First-principles data

Task: estimate the HSE result for As on Si's site next to Pt on Si's site in diamond cubic Si [Fd-3m] (charge -1, spin 1, about C3v symmetry, nucleus: Si with 4 Si at 2.36 Å, 5.93 Å from the atom with the most spin, mean of 6 alike) (remark: the ground state is unsure; sensitive to the k-mesh; the isotropic part lacks core polarization).
Answer: eigenvalue of A(²⁹Si) closest to zero -18.0 MHz, ²⁹Si principal hyperfine coupling constant (intermediate in magnitude) -18.4 MHz and largest-magnitude principal value of the ²⁹Si hyperfine tensor -24.5 MHz